Simulation summary

Mg2ZrNi9 (space group R-3m) by r²SCAN → bulk modulus 165 GPa
La2Sc2BiSb (space group I4mm) by r²SCAN+rVV10 → bulk modulus 62 GPa
SrCuAs (space group P-6m2) by r²SCAN → bulk modulus 64 GPa
TcBe22 (space group Fd-3m) by r²SCAN → bulk modulus 137 GPa
Hf5VSi4 (space group P4/m) by r²SCAN → bulk modulus 151 GPa
half-Heusler MgPtSb (space group F-43m) by r²SCAN → bulk modulus 105 GPa
C24H22N4O6 (space group P-1) by r²SCAN+rVV10 → bulk modulus 17 GPa
KB6 (space group Pm-3m) by r²SCAN → bulk modulus 139 GPa
Mn7InN2 (space group P4/mmm) by r²SCAN → bulk modulus 108 GPa
NbPt6Sn (space group P4/mmm) by r²SCAN → bulk modulus 233 GPa
In6GaSn (space group P-1) by r²SCAN → bulk modulus 43 GPa
La3Pt7Au2 (space group R-3m) by r²SCAN → bulk modulus 158 GPa